Computed values

With DFT-r2SCAN, we obtain for RhIr2Cr (100) (I-4m2) (5.6 Å thick film) a surface energy of 2.77 J/m². Calculations on SnAu3In (100) (Pmmn) (3.7 Å thick film) with MS1 (remark: doubtful: it includes the strain energy of another functional's geometry) yield a surface energy of 0.58 J/m². Calculations on the (101) surface of YCu4Zn2 (I4/mmm) (3.9 Å film) with r²SCAN+SOC (remark: doubtful: it includes the strain energy of another functional's geometry) yield a surface energy of 1.58 J/m². With DFT-r2SCAN, we obtain for IrBaGe (001) (P2_13) (10.1 Å thick film) a surface energy of 0.82 J/m². With DFT-r2SCAN, we obtain for CuNaC2 (110) (P4/mmm) (10.5 Å thick film) a surface energy of 0.22 J/m². With DFT-r2SCAN, we obtain for AlBaSiF (100) (P4/nmm) (4.2 Å thick film) a surface energy of 0.77 J/m². With revTPSS, we obtain for pyrite-type magnesium ditelluride (110) (Pa-3) (12.4 Å thick film) (remark: doubtful: it includes the strain energy of another functional's geometry) a surface energy of 0.50 J/m². Calculations on SnTi2N (11-20) (P6_3/mmc) (7.8 Å thick film) with DFT-PBEsol yield a surface energy of 1.74 J/m². Calculations on lanthanum diantimonide (010) (P2_1/c) (10.9 Å thick film) with MACE-MPA-0 (machine-learned potential) yield a surface energy of 0.52 J/m². With SevenNet-l3i5 (machine-learned potential), we obtain for Zr3C2 (11-20) (R-3m) (8.3 Å thick film) a surface energy of 2.21 J/m². With DFT-r2SCAN, we obtain for Pd2ScLa (110) (P4/mmm) (11.9 Å thick film) a surface energy of 0.93 J/m². Calculations on ZnZr2Si (010) (Amm2) (7.6 Å thick film) with r²SCAN+D3(BJ) yield a surface energy of 2.51 J/m². Calculations on Ag2Pd3Pt (100) (P2_1/m) (7.9 Å thick film) with vdW-DF-C09 (remark: doubtful: it includes the strain energy of another functional's geometry) yield a surface energy of 2.02 J/m². With optPBE-vdW, we obtain for iridium (0001) (P6_3/mmc) (15.5 Å thick film) (remark: doubtful: it includes the strain energy of another functional's geometry) a surface energy of 2.43 J/m². Calculations on In2ScYN4 (010) (P2_1/m) (5.0 Å thick film) with DFT-HSE06 yield a surface energy of 2.09 J/m². With r²SCAN+SOC, we obtain for CdNaK2F6 (100) (I4/m) (6.0 Å thick film) (remark: doubtful: it includes the strain energy of another functional's geometry) a surface energy of 0.42 J/m². With DFT-r2SCAN, we obtain for Cu4Pd4Pt (001) (I4/mmm) (7.4 Å thick film) a surface energy of 1.75 J/m². With DFT-HSE06, we obtain for FeZr2Si2 (100) (P4/mbm) (6.1 Å thick film) (remark: doubtful: it includes the strain energy of another functional's geometry) a surface energy of 2.28 J/m². With SevenNet-0 (machine-learned potential), we obtain for ordered Mg0.5Zn1.5Rh (010) (P2_1/m) (8.1 Å thick film) a surface energy of 1.34 J/m². With r²SCAN+rVV10, we obtain for FeV4Ge3 (100) (I4/mcm) (9.4 Å thick film) (remark: doubtful) a surface energy of 2.60 J/m². Calculations on CoRuTi2Si2 (100) (Pmn2_1) (7.6 Å thick film) with HSEsol (remark: doubtful: it includes the strain energy of another functional's geometry) yield a surface energy of 2.89 J/m². Calculations on InZnY2 (110) (Fm-3m) (5.1 Å thick film) with MACE-MPA-0 (machine-learned potential) yield a surface energy of 0.90 J/m². Calculations on Au4TiMg (110) (P4/mmm) (4.8 Å thick film) with DFT-r2SCAN yield a surface energy of 1.05 J/m². Calculations on Sc2S2Se (100) (Immm) (11.1 Å thick film) with DFT-HSE06 yield a surface energy of 1.00 J/m².